Within DFT (r2SCAN), Ga substituting for Si at the C-core basal-plane 90° Shockley partial in SiC in P6$_3$mc (4H polytype, Burgers vector 1/3⟨1-100⟩, line along ⟨11-20⟩, glide plane (0001), core structure: glide set, with the single-period reconstruction, one defect per 12.3 Å of line) is found to have a d$_{NN}$(Ga), bulk, q = -1 of 2.00 angstrom and a q_Löwdin(Ga), bulk, defect charge -1 of 0.53 e.